First-principles data

F-covered Rh(111) (9.1 F atoms per nm² on the terrace), etch step *RhF2 + *F → RhF3(g) (the Rh is an adatom, and takes F from the terrace), 0.99 nm² surface cell | r²SCAN+rVV10 (remark: r2SCAN+rVV10's magnetism here may be an artefact) | rhodium-fluorine distance in the transition-state geometry, for the bond that forms: 2.59 angstrom | r(Rh-F) at the TS, bond broken: 2.41 angstrom | ω_imag at the TS, lower bound on its absolute value: 136 1/cm